* MgZnO<sub>2</sub> (Pmc21) with 3.12% of the O sites occupied by F (1.3×10²¹ cm⁻³), ordered alloy, periodic array of neutral dopants, site beside 2 Mg and 2 Zn, at the undoped r2SCAN lattice, site symmetry m, no spin-orbit coupling: HSE06 on r2SCAN geometries (remark: this method missed its lab check; another form is close in energy, and other methods may prefer it) absorption-edge blueshift of the pristine host in the rigid-band approximation (RBA) at equivalent electron doping 1.117 eV, optical effective mass m*<sub>opt</sub> from rigidly filling the undoped host's conduction band with as many electrons 0.488 m₀, unscreened plasma frequency ħω_p (rigid-band model of the undoped host, same electron density) 1.93 eV
* CdTe (F-43m) with Al replacing 3.12% of the Cd atoms (4.5×10²⁰ cm⁻³), non-SOC calculation, ordered array of charge-neutral dopants, undoped r2SCAN+rVV10 cell parameters: LAK on r2SCAN geometries (remark: the same calculation in HSE06 missed its lab check; the sampled k-points may miss some valleys) upward shift of the absorption onset energy (pristine host, same electron density, uniform neutralising background) 1.075 eV, optical mass of the pristine host at the same free-electron density with compensating jellium 0.356 m₀, unscreened Drude plasma energy with the dopants replaced by jellium at the same free-electron density 1.32 eV
* Zn<sub>2</sub>SnO<sub>4</sub> (P<sub>4122</sub>) doped to 1.5×10²¹ cm⁻³ with Ce on the Zn sublattice (6.25% of sites), neutral dopants periodically arranged on sites of symmetry 2 with 4-fold oxygen coordination, undoped lattice constants from r2SCAN, SOC omitted: r²SCAN (remark: the same calculation in HSE06 missed its lab check) absorption-edge blueshift of the pristine host in the rigid-band approximation (RBA) at equivalent electron doping 1.375 eV, optical effective mass m*<sub>opt</sub> from rigidly filling the undoped host's conduction band with as many electrons 0.471 m₀, unscreened plasma frequency ħω_p (rigid-band model of the undoped host, same electron density) 2.13 eV
* R3m InGaZnO<sub>4</sub> with 11.1% of the Ga atoms replaced by P (1.4×10²¹ cm⁻³), layered Ga/Zn ordering, periodically repeated neutral impurities of C<sub>s</sub> symmetry, r2SCAN lattice of the pure host crystal, spin-orbit coupling not included: LAK on r2SCAN geometries (remark: the same calculation in HSE06 missed its lab check; another form is close in energy, and other methods may prefer it) absorption-edge blueshift of the pristine host in the rigid-band approximation (RBA) at equivalent electron doping 1.854 eV, optical effective mass m*<sub>opt</sub> from rigidly filling the undoped host's conduction band with as many electrons 0.627 m₀, unscreened plasma frequency ħω_p (rigid-band model of the undoped host, same electron density) 2.45 eV
* GaSb (F-43m) with Cd on 3.12% of the Ga sites (5.5×10²⁰ cm⁻³), periodic array of neutral dopants, at the undoped r2SCAN+rVV10 lattice, no spin-orbit coupling: r²SCAN (remark: the same calculation in HSE06 missed its lab check) doping-induced increase in optical bandgap 0.452 eV, optical effective mass of the valence-band holes 0.324 m₀, unscreened plasma frequency 1.53 eV
* 2H-MoTe2 (P63/mmc) with Nb on 4.17% of the Mo sites (5.4×10²⁰ cm⁻³), bulk layered crystal, periodic array of neutral dopants, at the undoped r2SCAN+rVV10 lattice, no spin-orbit coupling: TASK on r2SCAN+rVV10 geometries (remark: the same calculation in HSE06 missed its lab check) band-filling shift of the absorption edge for as many holes in the rigid bands of the dopant-free host 0.100 eV, optical mass m<sub>opt</sub> of the pristine host in the rigid-band approximation (RBA) at equivalent hole doping 1.13 m₀, rigid-band unscreened plasma energy of the pristine host at equal hole density 0.813 eV
* Zn-site-doped ZnO (P63mc, [As]/([As]+[Zn]) = 2.78%, N_As = 1.2×10²¹ cm⁻³), q = 0 dopants in a periodic supercell, undoped-host r2SCAN lattice parameters, site symmetry C<sub>s</sub>, scalar-relativistic: LAK on r2SCAN geometries (remark: the same calculation in HSE06 missed its lab check; another form is close in energy, and other methods may prefer it) absorption-edge blueshift of the pristine host in the rigid-band approximation (RBA) at equivalent electron doping 1.319 eV, optical effective mass m*<sub>opt</sub> from rigidly filling the undoped host's conduction band with as many electrons 0.469 m₀, unscreened plasma frequency ħω_p (rigid-band model of the undoped host, same electron density) 1.86 eV
* Si-doped GaAlAs<sub>2</sub> (P-4m2, 1.4×10²¹ cm⁻³, 12.5% of Ga sites substituted), neutral dopants arranged periodically in an ordered alloy, fixed undoped r2SCAN cell, without spin-orbit interaction: HSE06 on r2SCAN geometries (remark: this method missed its lab check) absorption-edge blueshift of the pristine host in the rigid-band approximation (RBA) at equivalent electron doping 0.486 eV, optical effective mass m*<sub>opt</sub> from rigidly filling the undoped host's conduction band with as many electrons 0.356 m₀, unscreened plasma frequency ħω_p (rigid-band model of the undoped host, same electron density) 2.30 eV
* rutile-phase GeO<sub>2</sub> (space group P42/mnm) with 2.08% of the O atoms replaced by Cl (1.5×10²¹ cm⁻³), neutral dopants arranged periodically, fixed undoped r2SCAN cell, without spin-orbit interaction: r²SCAN (remark: the same calculation in HSE06 missed its lab check) absorption-edge blueshift of the pristine host in the rigid-band approximation (RBA) at equivalent electron doping 1.523 eV, optical effective mass m*<sub>opt</sub> from rigidly filling the undoped host's conduction band with as many electrons 0.492 m₀, unscreened plasma frequency ħω_p (rigid-band model of the undoped host, same electron density) 2.05 eV
* InSb (F-43m) with Ca replacing 3.12% of the In atoms (4.5×10²⁰ cm⁻³), non-SOC calculation, ordered array of charge-neutral dopants, undoped r2SCAN+rVV10 cell parameters: HSE06 on r2SCAN geometries (remark: this method missed its lab check) band-filling shift of the absorption edge for as many holes in the rigid bands of the dopant-free host 0.402 eV, optical mass m<sub>opt</sub> of the pristine host in the rigid-band approximation (RBA) at equivalent hole doping 0.370 m₀, rigid-band unscreened plasma energy of the pristine host at equal hole density 1.30 eV
* InSb (F-43m) with Cd replacing 3.12% of the In atoms (4.5×10²⁰ cm⁻³), non-SOC calculation, ordered array of charge-neutral dopants, undoped r2SCAN+rVV10 cell parameters: LAK on r2SCAN geometries (remark: the same calculation in HSE06 missed its lab check) band-filling shift of the absorption edge for as many holes in the rigid bands of the dopant-free host 0.399 eV, optical mass m<sub>opt</sub> of the pristine host in the rigid-band approximation (RBA) at equivalent hole doping 0.380 m₀, rigid-band unscreened plasma energy of the pristine host at equal hole density 1.28 eV
* crystalline ZnTe (F-43m) containing 6.25 Cu_Zn impurities per hundred Zn sites (1.1×10²¹ cm⁻³), non-SOC calculation, ordered array of charge-neutral dopants, undoped r2SCAN+rVV10 cell parameters: HSE06 on r2SCAN geometries (remark: this method missed its lab check) doping-induced increase in optical bandgap 0.316 eV, optical effective mass of the valence-band holes 0.536 m₀, unscreened plasma frequency 1.69 eV
* Ge (Fd-3m) with Be on 3.12% of the Ge sites (1.4×10²¹ cm⁻³), periodic array of neutral dopants, at the undoped r2SCAN lattice, no spin-orbit coupling, conduction band edge taken at L: LAK on r2SCAN geometries (remark: the same calculation in HSE06 missed its lab check) band-filling shift of the absorption edge for as many holes in the rigid bands of the dopant-free host 1.239 eV, optical mass m<sub>opt</sub> of the pristine host in the rigid-band approximation (RBA) at equivalent hole doping 0.372 m₀, rigid-band unscreened plasma energy of the pristine host at equal hole density 3.18 eV
* GaAlAs2 (P-4m2) with Be on 3.12% of the Ga sites (3.4×10²⁰ cm⁻³), ordered alloy, periodic array of neutral dopants, at the undoped r2SCAN lattice, no spin-orbit coupling: r²SCAN (remark: the same calculation in HSE06 missed its lab check) doping-induced increase in optical bandgap 0.168 eV, optical effective mass of the valence-band holes 0.473 m₀, unscreened plasma frequency 0.998 eV